First-principles data

[r²SCAN+rVV10] monoclinic (P21/c) Hf0.5Zr0.5O2 with Al on 6.25% of the cation sites and compensating vacancies on 1.56% of the O sites, clamped to the polar phase's (001) plane at -3% biaxial strain, in its own lowest orientation, one quasi-random Hf15Zr15Al2O63 cell: average Bader charge per Al atom = 2.59 e, average Bader charge per Hf atom = 2.71 e, average Bader charge per Zr atom = 2.67 e, average Bader charge per O atom = -1.36 e
[r²SCAN+rVV10] amorphous Y2O3, one H2O molecule, at one cell's lowest site, centred 2.45 Å from the nearest atom of the undisturbed glass, closest contact H to O 1.54 Å, at rest (remark: a learned potential made the glass; for the intact gas, which may also react with the glass): Bader charge q_mol of the molecule = -0.11 e, longest intramolecular bond length = 1.034 Å, displacement of the most displaced atom of the amorphous host = 0.19 Å, strain energy E_strain of the host glass = 0.43 eV
[HSE06 on r²SCAN+rVV10 geometries] layered hexagonal Al0.75Sc0.25N doped with 2.08 cat% B, held flat, no applied stress, one SQS realization with cell contents Al35Sc12BN48 (remark: not checked against measurements): VBM position with the wurtzite VBM as zero, anion-aligned = 1.34 eV, conduction band minimum relative to that of the wurtzite phase, anion-aligned = -0.37 eV
[transition-state theory on optB88-vdW//r²SCAN+rVV10] β-Si3N4(0001) with 6.0 OH and 6.0 NH per nm², reaction C4H12NOSi* + H* → C4H13NOSi at a full inhibitor layer of bis(dimethylamino)dimethylsilane (bound by SiMe2(NMe2)2 + H* → SiC4H12N* + C2H7N; 2.0 per nm²), 1.50 nm² cell (remark: r2SCAN+rVV10 missed its lab check on layers' densities and losses; the adsorbed product is no minimum; the product isn't quite the equation's; the products lie above the transition state; the slab has a lower form): log10 of the net turnover frequency in s⁻¹ at 150 °C, neglecting competing reactions = -31.8, log10 of the net turnover frequency in s⁻¹ at 250 °C, neglecting competing reactions = -21.9, log10 of the net turnover frequency in s⁻¹ at 350 °C, neglecting competing reactions = -15.2, log10 of the net turnover frequency in s⁻¹ at 450 °C, neglecting competing reactions = -10.3
[HISS] hafnium silicate (No. 141), Al_Si center, overall spin moment 2 μB when the defect charge is +1, 1 μB when it is 0 (remark: the same atoms are lower as another defect; such values missed their lab check): ħΩ (charge +1, +1/0 configuration coordinate) = 30 meV, relaxation energy in charge state 0, from the equilibrium geometry of charge state +1 = 1.42 eV, dimensionless Huang–Rhys coupling constant S for the defect relaxing in charge state 0 from its charge +1 geometry = 36, ħΩ (charge 0, +1/0 configuration coordinate) = 34 meV, emission linewidth at 0 K for electron capture by the +1 charge state = 0.54 eV
[DD-PBE0 on HSE06 geometries] diamond cubic silicon (No. 227), Te_Si–V_Si center, charge +1, spin 1/2, about Cs symmetry, nucleus: Si with 4 Si at 2.35 to 2.36 Å, 3.83 Å from the atom with the most spin, mean of 2 alike: Voronoi spin population of the atom = 0.038 electrons
[ωB97M-V/SMD//B3LYP-D4] water attack on cluster-modeled Ga2O3 (GaF2(H2O)-OGa(OH)2(H2O)) with Ga-O bond rupture in aqueous solution, hydrolytic cleavage in neat water with 3 additional explicit waters (remark: this method missed its lab check; the change with temperature is unreliable; the metal has fewer neighbors than in many solids, so may react far more easily than its film; the metal may hold too few waters; ωB97M-V's barriers on metals are below measured ones; forms with a further bridge, which can be much lower, were left out): overall free-energy barrier ΔG‡ (80 °C, largest climb from the reactants or any earlier minimum) = 42.1 kJ mol⁻¹, log10 of the Eyring rate constant per bond (s⁻¹) in pure water at 80 °C = 6.6, overall free-energy barrier ΔG‡ (160 °C, largest climb from the reactants or any earlier minimum) = 43.2 kJ mol⁻¹, log10 of the Eyring rate constant per bond (s⁻¹) in pure water at 160 °C = 7.7
[scalar-relativistic r²SCAN] an isolated pair of neutral Si and Tl atoms, lowest electronic state found, relative to the separate atoms (remark: not checked against measurements; lacks spin-orbit coupling, which matters here): potential energy of interaction with the atoms 1 Å apart = 136.2 eV, potential energy of interaction with the atoms 1.1 Å apart = 86.83 eV, potential energy of interaction with the atoms 1.2 Å apart = 56.26 eV, potential energy of interaction with the atoms 1.3 Å apart = 36.78 eV, potential energy of interaction with the atoms 1.4 Å apart = 24.03 eV, potential energy of interaction with the atoms 1.5 Å apart = 15.51 eV
[LAK + Boltzmann transport] single N adsorbate per surface cell on the Si-terminated (111) surface of fluorite NiSi2, cut leaving the top layer 0.78 Å over a (Ni) layer, lateral cell area 151 Å² (remark: the same calculation in r2SCAN missed its lab check on pure metals): diffuse scattering fraction 1 - p (0 for specular scattering) = 0.551, resistivity size-effect coefficient per surface, Δρ × t, thick-film limit = 17.27 μΩ cm nm, diffuse scattering cross section per defect = 6.2 Å², Δ(ρd) at 1 defect/nm², relative to the clean surface = 1.93 μΩ cm nm
[r2SCAN meta-GGA] H interstitial in an Mo(110)-electroded amorphous Al2O3 stack, electrode side of interface 1, 2.7 Å from the interface, 8.9×10¹³ /cm² (remark: one site in one model; not checked against measurements): formation energy with E_F at the electrode Fermi level, relative to H2 molecules = 0.43 eV
[r²SCAN+rVV10] Si40C44H60 model of a-SiC:H at 42 at% H, reaction Si-H + NH3 → Si-NH2 + H2 of one molecule with one Si-H bond, at one 1.49 Å bond picked for a low transition state, with the attacked Si bonded to 1 H and 3 C, and the leaving H to 1 Si, at the transition state (remark: the glass is a bond-switching model; the highest of 2 saddles): Bader charge on Si at the site of attack = 2.79 e, leaving H Bader charge = -0.67 e, q_Bader(N of the molecule) = -1.41 e, net atomic charge of the transferred H from Bader analysis = 0.49 e
[r²SCAN+rVV10] free-standing (001) slab of antipolar orthorhombic (Pbca) HfO2 with 6 cation layers, orientation given for a 10.0 × 5.2 × 5.0 Å bulk cell, uncapped film at its equilibrium in-plane lattice constants, areas referred to the as-cut film (remark: the same calculation in HSE06 missed its lab check; the k-mesh can miss a band edge): average bulk-referenced IP of the two surfaces = 7.87 eV
[r²SCAN+rVV10] Nb(110) with 3.3 Cl per nm² on its terrace, etch step *NbCl2 + *Cl → NbCl3(g) (the Nb is an adatom, and takes Cl from the terrace), 1.23 nm² cell: niobium-chlorine distance in the transition-state geometry, for the bond that forms = 3.20 Å, r‡(Nb-Cl), shorter of two cleaved bonds = 2.54 Å, Nb-Cl distance at the transition state, a bond that the reaction breaks, longer of two = 3.60 Å, ν_imag of the transition state (lower bound) = 92 cm^-1
[r²SCAN on r²SCAN+rVV10 geometries] α-cristobalite SiO2 (101) with silanol number α_OH = 4.9 nm⁻² (single silanols), Si atom (in C2H8NSi; bonded to 2 H and N, and to O of the surface) of the adsorbed product of the step O-SiH2(NEt2)* → O-SiH2(NHEt)* + CH2=CH2 (earlier: SiH2(NEt2)2 binds at O-H and loses NEt2 as HNEt2), adsorption density 0.61 nm⁻² (remark: the product may have lower forms): Bader atomic charge q(Si) in the electronic ground state = 2.90 e, Q_Bader of Si (final state, incl. core-hole charge) = 2.57 e, adsorbate's uptake of Bader electrons in response to core ionisation (overstates the charge transfer) = 0.23
[rev-vdW-DF2] scission of surface-bound CH3CH(CH3)NCCHNC(C)CH3 into surface-bound CH3CH(CH3)NCCHN and CH3CC on the Al/Co termination of CoAl(110) (remark: this method missed its lab check; the program warned about an electronic state): activation energy from the adsorbed reactant = 0.82 eV
[r2SCAN meta-GGA] S substituting for Al at the Σ5 (310)[001] symmetric tilt grain boundary in CsCl-type NiAl, one solute atom per 0.78 nm² (remark: not checked against measurements): solute binding energy at the most stable site relative to a substitutional site in bulk NiAl, negative if bound = -1.66 eV
[transition-state theory on rev-vdW-DF2//r²SCAN+rVV10] a-InGaZnO4 (6.9 OH/nm²), reaction O-H* + HfCl4 → O-HfCl3* + HCl, 1.16 nm² supercell, gas pressure 10 Pa (remark: this method missed its lab check on sticking probabilities; includes a rearrangement of the surface; one patch of a glass that a learned potential made; the adsorbed molecule has a nearly broken bond; the slab has a lower form): log10 of the net turnover frequency in s⁻¹ at 150 °C, neglecting competing reactions = -2.4, log10 of the net turnover frequency in s⁻¹ at 250 °C, neglecting competing reactions = 0.5, log10 of the net turnover frequency in s⁻¹ at 350 °C, neglecting competing reactions = 2.5, log10 of the net turnover frequency in s⁻¹ at 450 °C, neglecting competing reactions = 3.7
[r²SCAN+rVV10] antipolar o-ZrO2 (Pbca) with Ge substituted at 6.25% of the cation sites, epitaxially strained to the (001) plane of the polar phase at -1% biaxial strain, in its own lowest-energy orientation, single Zr30Ge2O64 SQS: volume per cation = 33.20 Å³, mean biaxial stress (tension positive) = -0.8 GPa
[PBE0-D3(BJ) on r²SCAN+rVV10 geometries] SiN:H (amorphous, H content 20 at.%, model Si44N62H26), reaction Si-N + H2O → Si-OH + H-N of one molecule with one Si-N bond, a single typical 1.71 Å bond between the attacked Si (bound to 4 N) and the leaving N (bound to 3 Si, angles to the bond 111° and 131°) (remark: not checked against measurements; the glass is a bond-switching model): energy of the unreacted molecule adjacent to the bond vs. the isolated molecule and guest-free glass = 0.45 eV
[rev-vdW-DF2] Hf(NEt2)4 adsorbed on bare Cu(111), molecular adsorption, coverage 0.67 nm⁻² (remark: the same calculation in r2SCAN+rVV10 missed its lab check): energy of adsorption, negative when adsorption is favorable = -1.27 eV
[B2GP-PLYP-D3(BJ)//ωB97X-D3(BJ)] gaseous SiMe, name: methylsilicon (remark: not checked against measurements): IP_vert = 7.05 eV, adiabatic ionization potential = 6.95 eV, EA_vert = 0.67 eV, vertical detachment energy of the anion = 0.80 eV
[ωB97M-V//ωB97X-D3(BJ)] gas-phase GaHBr2 fragmenting into GaHBr and atomic bromine (remark: not checked against measurements): BDE at 0 K = 3.64 eV
[scalar-relativistic r²SCAN] isolated neutral Ne–Si atom pair, lowest electronic state located, positive if the negative end points away from Si: permanent dipole moment (PDM) at R = 0.35 Å = -3.30 D, permanent dipole moment (PDM) at R = 0.4 Å = -3.36 D, permanent dipole moment (PDM) at R = 0.45 Å = -3.36 D, permanent dipole moment (PDM) at R = 0.5 Å = -3.38 D, permanent dipole moment (PDM) at R = 0.6 Å = -1.38 D, permanent dipole moment (PDM) at R = 0.7 Å = -3.09 D
[dielectric-dependent range-separated hybrid r²SCAN] Ni on Hf's site in free-standing monolayer 1T-HfS2 (remark: a charge is only barely stable): thermodynamically stable charge state with the Fermi level at mid-gap = -1 e, most positive thermodynamically stable charge = 2 e, smallest stable q (signed) = -2 e